Simulation summary

Within optB88-vdW//r2SCAN+rVV10, the reaction H2 → H* + H* on OH-terminated a-WO3 (4.1 OH/nm²) as a model for tungsten native oxide (1.46 nm² supercell) (remark: not checked against measurements; one patch of a glass that a learned potential made) is found to have an energy change of reaction from isolated reactants to adsorbed products of 0.99 eV. Within ωB97M-V//r2SCAN+rVV10, the reaction O-H* + HfCp(NMe2)3 → O-Hf(C5H5)(NMe2)2* + HNMe2 (HfCp(NMe2)3 = (cyclopentadienyl)tris(dimethylamido)hafnium) on methylated amorphous SiO2 (a model of SiOCH), with 2.8 Si-CH3 and 1.4 OH per nm² (1.45 nm² cell) (remark: not checked against measurements; one patch of a glass that a learned potential made; the slab may have a lower form) is found to have an energy change of reaction from isolated reactants to adsorbed products of -2.30 eV, an overall energy change of reaction from isolated reactants to isolated products of -1.61 eV and a byproduct desorption energy, E_des of 0.70 eV. The reaction HfCl4 → HfCl3* + Cl* at a full inhibitor layer of (dimethylamino)trimethylsilane (bound by SiMe3(NMe2) → SiC5H14N* + ½ H2; 1.9 per nm²) on clean (0001) surface of ruthenium (1.57 nm² supercell) was studied in optB88-vdW//r2SCAN+rVV10 (remark: not checked against measurements; the inhibitors move aside, over an unknown barrier), where its energy change of reaction from isolated reactants to adsorbed products equals -1.50 eV. Within optB88-vdW//rev-vdW-DF2, the reaction CHOH* → CH* + OH* on Al-terminated Al3Ta(110) (remark: not checked against measurements) is found to have a ΔrE for separately adsorbed species of -1.89 eV. Within RPBE//rev-vdW-DF2, the reaction SiHCl2* → SiHCl* + Cl* on Si-terminated tetragonal MoSi2(112) (remark: not checked against measurements) is found to have a ΔrE for separately adsorbed species of -0.24 eV. Within HSE06-D3(BJ)//r2SCAN+rVV10, the ligand transfer Cl* + BBr3 → Br* + BClBr2, which hands Br to a top Hf atom (originally bonded to 4 O and 3 Cl) on surface-chlorinated monoclinic HfO2(-111) (Cl coverage: 9.2 atoms/nm²) (1.31 nm² surface cell) (remark: not checked against measurements; a far lower form of the product probably exists; includes the strain of a crowded layer) is found to have a ΔEr from isolated reactants to desorbed products of -0.12 eV, an energy of the adsorbed product state with respect to the separated reactants of -0.56 eV and a reaction energy of the product desorption step of 0.44 eV. Within PBE0-D3(BJ) on r2SCAN+rVV10 geometries, the reaction Si-O + HF → Si-F + H-O of one molecule with one Si-O bond in borosilicate glass with four B to 15 Si (modelled as Si30B8O72) (at one 1.63 Å bond picked as typical, with the attacked Si bonded to 4 O, and the leaving O to 2 Si at an angle of 126° to the bond) (remark: the same calculation in r2SCAN+rVV10 missed its lab check on reaction energies; the glass is a bond-switching model) is found to have an overall reaction energy from the free gas molecule and guest-free glass to the product (negative if downhill) of 0.43 eV. Within rev-vdW-DF2, the reaction SiCl2F2* → SiClF2* + Cl* on Si-terminated C54-TiSi2(111) (remark: not checked against measurements) is found to have a ΔrE for separately adsorbed species of -0.55 eV. Within optB88-vdW//r2SCAN+rVV10, the reaction [CH2O]* + Hf(NMe2)4 → NMe2* + [CH2O]Hf(NMe2)3* (Hf(NMe2)4 = tetrakis(dimethylamido)hafnium) at a full inhibitor layer of trimethoxy(propyl)silane (bound by Si(nPr)(OMe)3 → SiC5H13O2* + CH2O* + ½ H2; 2.0 per nm²) on clean (110) surface of tungsten (1.48 nm² supercell) (remark: not checked against measurements) is found to have an energy change of reaction from isolated reactants to adsorbed products of 0.71 eV. Within rev-vdW-DF2, the reaction CHCHC* → CCHC* + H* on Rh(111) precovered with 4.0 CH3C per nm² (1.01 nm² cell) (remark: not checked against measurements) is found to have a ΔrE for separately adsorbed species of 0.07 eV. CpAl(N(CH3)2)(ads) → Al(N(CH3)2)(ads) + Cp(ads) on the Al/Ir-terminated (110) surface of IrAl was studied in optB88-vdW//rev-vdW-DF2 (remark: this method puts whole depositions too far uphill), where its ΔrE for separately adsorbed species equals -0.01 eV. SiBr2(CH3)2* dissociation to SiBr(CH3)2* + Br* at the (110) surface of molybdenum was studied in optB88-vdW//rev-vdW-DF2 (remark: not checked against measurements), where its ΔrE for separately adsorbed species equals -0.19 eV. Within rev-vdW-DF2//r2SCAN+rVV10, the reaction Si-H* + aniline → Si-NHPh* + H2 on β-Si3N4(0001) with Si-H and NH surface densities of 6.0 and 6.0 nm⁻² (1.50 nm² supercell) (remark: not checked against measurements) is found to have an energy change of reaction from isolated reactants to adsorbed products of -0.68 eV, an overall energy change of reaction from isolated reactants to isolated products of -0.59 eV and a byproduct desorption energy, E_des of 0.09 eV. the surface reaction Ru(CH3CH(CH2)CH3)Cl(CO)3(ads) + H(ads) → RuCl(CO)3(ads) + CH3CH(CH3)CH3(ads) on aluminum-terminated RuAl(100) was studied in optB88-vdW//rev-vdW-DF2 (remark: this method puts whole depositions too far uphill), where its ΔrE for separately adsorbed species equals -0.75 eV. EtCp(ads) + O(ads) → cyclo[C(CHCH3)CHCHCHCH](ads) + OH(ads) on Ir(111) was studied in r2SCAN+rVV10//rev-vdW-DF2 (remark: not checked against measurements), where its ΔrE for separately adsorbed species equals -0.40 eV. The etch step (*Si)2SiBr2 + Br2(g) → (*Si)SiBr3 + *SiBr (Br2 breaking the Si-Si back bond; once the site has reacted with 1 HBr) on Si(111) covered by 1 ML H (one per top Si atom) (1.15 nm² surface cell) was studied in HSE06-D3(BJ)//r2SCAN+rVV10 (remark: not checked against measurements; a ligand bridges two atoms, which the equation doesn't show; other bonds change too), where its reaction energy relative to the separated reactants equals 0.19 eV.